DFT results

Hf0.5Zr0.5O2 in the orthorhombic Pbcn structure with 3.12% Ge and 3.12% Ce substitution on the cation sublattice, σ = 0, single SQS configuration, Hf15Zr15GeCeO64
functional: HSE06 on r2SCAN+rVV10 geometries
remark: not checked against measurements
calculated energy gap (counting any defect levels): 4.32 eV

bilayer GaSe (parallel, AbbA BccB stacking), 2 GPa out-of-plane compression, bottom-to-top site notation, anions capitalized
functional: HSE06 on r2SCAN+rVV10 geometries
remark: not checked against measurements
calculated energy gap: 2.30 eV

antipolar orthorhombic (Pbca) Hf0.5Zr0.5O2 with Sr on 6.25% of the cation sites and compensating vacancies on 3.12% of the O sites, clamped to the polar phase's (111) plane at -2% biaxial strain, in its own lowest orientation, one quasi-random Hf15Zr15Sr2O62 cell
functional: HSE06 on r2SCAN+rVV10 geometries
remark: not checked against measurements
calculated energy gap (counting any defect levels): 5.62 eV

an α-In2Se3-type monolayer of Ga2S2Se (S-Ga-Se-Ga-S from the bottom), relaxed from a polar start, fourfold metal below and sixfold above
functional: r2SCAN
remark: not checked against measurements
calculated energy gap: 1.38 eV

(Y, H)-codoped HfO2 in the antipolar Pbca structure (3.12% cation and 1.56% anion substitution, respectively), σ = 0, single SQS configuration, Hf31YO63H
functional: HSE06 on r2SCAN+rVV10 geometries
remark: not checked against measurements
calculated energy gap (counting any defect levels): 5.93 eV

Ga-La co-doped wurtzite AlN with 8.33% Ga and 8.33% La on the cation sites, σ = 0, single SQS configuration, Al40Ga4La4N48
functional: HSE06 on r2SCAN+rVV10 geometries
remark: this method missed its lab check
calculated energy gap (counting any defect levels): 3.74 eV

layered hexagonal GaN alloyed with Zn and Ge (8.33% and 8.33% of the cation sublattice, respectively), flat layers imposed, σ = 0, single SQS configuration, Ga40Zn4Ge4N48
functional: HSE06 on r2SCAN+rVV10 geometries
remark: this method missed its lab check
calculated energy gap (counting any defect levels): 2.44 eV

layered hexagonal GaN alloyed with Ca and Nb (33.3% and 16.7% of the cation sublattice, respectively), flat layers imposed, σ = 0, single SQS configuration, Ga24Ca16Nb8N48
functional: r2SCAN+rVV10
remark: the same calculation in HSE06 missed its lab check
calculated energy gap (counting any defect levels): 1.39 eV